DFT results

Crystal	Symmetry	Functional	Calculated band gap [eV]
BiInO3	R32	PBEsol	1.67